Computed values

Formula	Space group	Case	Method	Remark	Mean radial shift ⟨Δr⟩ of the defect's first neighbours (negative if inward) [Å]	Largest displacement magnitude among host-lattice atoms [Å]
Ca3ZnO4	Cmmm	neutral oxygen vacancy (V_O) (next to 5 Ca and 1 Zn), 32-atom simulation cell	r2SCAN	-	-0.019	0.510
Ca3PtGa3Sn2	P31m	neutral tin-on-gallium antisite defect (Sn_Ga), 27-atom simulation cell	r2SCAN	-	0.075	0.100
In7AlP7As	Pm	neutral phosphorus vacancy (V_P) (site 2 of 7), 32-atom simulation cell	r2SCAN	-	-0.187	0.638
Sc5Rh4Sn	P4/mmm	neutral rhodium-on-scandium antisite defect (Rh_Sc) (site 3 of 3), 40-atom simulation cell	r2SCAN	-	-0.017	0.156
TaNbMo2P4	P3m1	neutral P vacancy (site 7 of 8), 48-atom cell	PBEsol	-	0.014	0.114
Ge3SSeTe	P1	neutral tellurium vacancy (V_Te) (site 2 of 2), 36-atom simulation cell	HSE06	-	-0.213	1.231
Ti2MnIr2CoAl2	P-4m2	neutral Co-on-Mn antisite, 32-atom cell	r2SCAN	doubtful	-0.019	0.073
Hf3Ta4NbC8	Cm	neutral niobium-on-hafnium antisite defect (Nb_Hf) (site 2 of 3), 48-atom simulation cell	r2SCAN	-	-0.015	0.029
Ge5Si7	P-4m2	neutral germanium-on-silicon antisite defect (Ge_Si) (site 2 of 4), 48-atom simulation cell	r2SCAN	-	0.037	0.037
Ba5Bi3O	Fmmm	neutral oxygen vacancy (V_O), 36-atom simulation cell	r2SCAN	-	0.270	0.357
Hf3Zr2CN4	R3m	neutral carbon-on-nitrogen antisite defect (C_N) (site 2 of 4), 30-atom simulation cell	r2SCAN	-	-0.016	0.024
Co8Pt	I4/mmm	neutral Co vacancy (next to 11 Co and 1 Pt), 27-atom cell	r2SCAN	-	-0.003	0.089
Ba2Pd6SnP	R-3m	neutral Pd vacancy, 30-atom cell	r2SCAN	-	0.010	0.229
W3MoSi2C6	P3m1	neutral C vacancy (site 6 of 6), 48-atom cell	r2SCAN	-	0.200	0.602
Ga8P6AsSb	Amm2	neutral gallium-on-phosphorus antisite defect (Ga_P) (site 3 of 3), 32-atom simulation cell	r2SCAN	-	0.051	0.120
RbTl2InBr4	P2/m	neutral thallium-on-bromine antisite defect (Tl_Br) (next to 1 In, 2 Rb and 3 Tl), 32-atom simulation cell	PBEsol	-	0.122	0.382
Nb3VRu4	P4/mmm	neutral niobium vacancy (Vac_Nb) (14-fold site), 32-atom simulation cell	r2SCAN	-	-0.110	0.246
Hf3Co7Ni2	C2/m	neutral cobalt-on-hafnium antisite defect (Co_Hf) (20-fold site), 36-atom simulation cell	r2SCAN	-	-0.023	0.113
Mg5Zn3O8	Pm	neutral oxygen vacancy (V_O) (site 4 of 8), 32-atom simulation cell	r2SCAN	-	-0.031	0.257
Y6Ga2Al	P-62m	neutral yttrium vacancy (V_Y) (11-fold site), 27-atom simulation cell	r2SCAN	-	0.007	0.535
NiSi2	I4/mmm	neutral Si vacancy, under -0.75% of biaxial strain in the (001) plane, 24-atom cell	PBEsol	-	0.049	0.068
UAsSb	P4/nmm	neutral Sb-on-As antisite, 24-atom cell	PBEsol	-	0.029	0.118
PtPd3In4	R-3m	neutral indium vacancy (V_In) (next to 5 Pd and 3 Pt), 32-atom simulation cell	r2SCAN	-	0.090	0.169
Ba2YbB2O6Cl	P21/m	neutral boron vacancy (V_B) (site 1 of 2), 48-atom simulation cell	r2SCAN	-	-0.028	0.587